First-principles data

[HSE06 ΔSCF on r2SCAN+rVV10 geometries] hydroxylated monoclinic ZrO2(-111), with 4.5 bridging OH per nm², surface Zr atom (bonded to 6 O, and to N of the adsorbate; 1.4 Å below the adsorbate-free surface's top heavy atom) beside intact adsorbed Hf(NMe2)4, coverage 0.75 per nm² (remark: its lab check passed, but had no case like this; a bond of the surface opens; less sure for a transition metal in a compound): Zr 3d5/2 relative binding energy (substrate line set to zero) = -0.07 eV